clean Si(001)-2×1, band of the bend of SiH bonded to Ge and two Si (2 modes per cell) at the reacting site after the step Si2H6(g) → Si2H5* + H* (at the two atoms of one dimer (bare Si and bare Ge)), 2.4 nm² cell by rev-vdW-DF2 (remark: the product may have lower forms) -> harmonic vibrational frequency (intensity-weighted average) 591 cm-1
amorphous SiO$_2$ slab bearing 4.1 OH per square nanometer of surface, band of the Si-O stretch of O bonded to Hf and Si (mixed with the motion of the slab's own bonds; one mode per cell) at the reacting site before the step O-H* + O-HfCl3* → (O)2HfCl2* + HCl (earlier: HfCl4 binds at O-H and loses Cl as HCl), A$_{cell}$ = 1.5 nm² by rev-vdW-DF2 (remark: such values missed their lab check in r2SCAN+rVV10; one small patch, and a learned potential made the glass) -> harmonic vibrational frequency 1049 cm-1